First-principles data

decomposition of surface-bound Ir(CH<sub>2</sub>CHCH<sub>2</sub>) to surface-bound Ir(CH<sub>2</sub>CCH<sub>2</sub>) and H on Ir(111) with 5.8 coadsorbed N atoms per nm², 1.03 nm² surface supercell
functional: rev-vdW-DF2
remark: the barrier may be too low, as DFT didn't follow the whole path; DFT didn't follow the whole path
stretched C-H bond length in the TS geometry (bond breaking): 1.50 Å
rigid-slab imaginary frequency at the first-order saddle point, given as a positive number: 627 1/cm
net atomic Bader charges summed over the adsorbate in the transition state: 0.26 e
ZPE difference between transition state and initial state: -0.17 eV

the reaction Ru(cymene)(tmm)* → Ru(CH2C(CH)CH2)(cymene)* + H* on Ru(0001) precovered with 1.9 tmm per nm², 1.59 nm² cell, cymene: p-cymene, tmm: trimethylenemethane
functional: rev-vdW-DF2
remark: the barrier may be too low, as DFT didn't follow the whole path
stretched C-H bond length in the TS geometry (bond breaking): 1.49 Å
rigid-slab imaginary frequency at the first-order saddle point, given as a positive number: 959 1/cm
net atomic Bader charges summed over the adsorbate in the transition state: -0.27 e
ZPE difference between transition state and initial state: -0.25 eV

the reaction HCOOH* → COOH* + H* on Rh(211) precovered with 1.7 hfac per nm², 1.78 nm² cell, hfac: hexafluoroacetylacetonate
functional: rev-vdW-DF2
remark: the layer has a lower arrangement that the search missed; the search may have missed a lower arrangement of the layer; the saddle is mainly another motion than the bond's breaking
stretched C-H bond length in the TS geometry (bond breaking): 1.15 Å
rigid-slab imaginary frequency at the first-order saddle point, given as a positive number: 153 1/cm
net atomic Bader charges summed over the adsorbate in the transition state: -0.12 e
ZPE difference between transition state and initial state: -0.08 eV